Calculated properties

La2Cr3Au9 (P-4m2)
functional: DFT-PBE
atomic volume: 20 Å³ per atom

BaSrMgIrO6 (F-43m, #216)
functional: DFT-r2SCAN
atomic volume: 13 Å³ per atom